DFT results

We ran HSE06 on dolomite-type B2MnO6Sn and found that its calculated E_gap is 4.23 eV. We ran HSE06 on Ir3Si5 in P21/c and found that its E_f is -0.78 eV atom⁻¹. When AuIn5Rh6 in Cmmm is calculated with r2SCAN, the E_f is -0.44 eV atom⁻¹. When SrYF5 in C2/c is calculated with r2SCAN, the shear elastic modulus is 32 GPa and the tensile modulus is 85 GPa. We ran HSE06 on Mg3SeTe2 in Cmc21 and found that its net spin moment is 0.00 μB per atom. When Sr2MgGe2O7 in P-421m is calculated with HSE06, the calculated E_gap is 5.49 eV. We ran r2SCAN+rVV10 on Al16Os7Sc6 in Fm-3m and found that its shear elastic modulus is 87 GPa and its tensile modulus is 220 GPa. We ran r2SCAN+rVV10 on As3In4S in I-42m and found that its atomic volume is 28.6 A^3/atom. When B4DyRe in Pbam is calculated with r2SCAN, the atomic volume is 10.3 A^3/atom. When AgIn7Rb2 in P-4m2 is calculated with r2SCAN, the E_f is -0.18 eV atom⁻¹. When Cu4ScSn in F-43m is calculated with r2SCAN, the E_f is -0.21 eV atom⁻¹. We ran r2SCAN on Sr2Rh5B4 in Fmmm and found that its net spin moment is 0.00 μB per atom. When the CoGa5Sc (112) surface in P4/mmm is calculated with RPBE, the RPBE ΔE_ads(*H) is -0.28 eV, the DFT-RPBE OH adsorption energy is -0.67 eV and the ΔE(*H) − ΔE(*OH) (GGA-RPBE) is 0.39 eV. When Bi3W2SbO12 in P1 is calculated with r2SCAN+U, the bulk modulus is 56 GPa. We ran r2SCAN+rVV10 on Ba2Se2SiTe2 in P21/m and found that its ρ_calc is 5.11 g/cm³, its energy relative to the most stable decomposition products is -17 meV per atom and its E_coh is 4.34 eV atom⁻¹. When Hg3SbSr4 in I4/mmm is calculated with r2SCAN, the calculated E_gap is 0.00 eV.